First-principles data

According to DFT (PBEsol), the Hf-Pt compound Hf8Pt (I4/mmm, No. 139) has a lowest optical phonon frequency at Γ (imaginary shown as negative) of -47.07 cm^-1.
At the MACE-MPA-0 (machine-learned potential) level, Bi3AlO (bismuth aluminum oxide) (Pm-3m, No. 221) shows a lowest optical phonon frequency at Γ (imaginary shown as negative) of -67.90 cm^-1.
According to PET-OMat-S (machine-learned potential), MoV2C (molybdenum vanadium carbide) (Cmcm, No. 63) has a lowest optical phonon frequency at Γ (imaginary shown as negative) of 142.1 cm^-1.
According to PET-OMat-S (machine-learned potential), the Ni-Pd-Au-In compound Ni2Pd4Au3In3 (P3m1, No. 156) has a lowest optical phonon frequency at Γ (imaginary shown as negative) of 30.54 cm^-1.
According to PET-OMAD-S (machine-learned potential), CaPtO3 (calcium platinum oxide) (P63mc, No. 186) has a lowest optical phonon frequency at Γ (imaginary shown as negative) of -179.5 cm^-1.
At the PET-MAD-S 1.6 (machine-learned potential) level, ordered Mg0.5Zn0.5Se (P3m1, No. 156) shows a lowest optical phonon frequency at Γ (imaginary shown as negative) of 56.27 cm^-1.
At the PET-MAD-S 1.6 (machine-learned potential) level, Y2Sc2BiSe3 (Cmmm) shows a lowest optical phonon frequency at Γ (imaginary shown as negative) of 48.05 cm^-1.
At the PET-MAD-S 1.6 (machine-learned potential) level, In2Ga2Al2AsN5 (C2, No. 5) shows a lowest optical phonon frequency at Γ (imaginary shown as negative) of 69.61 cm^-1.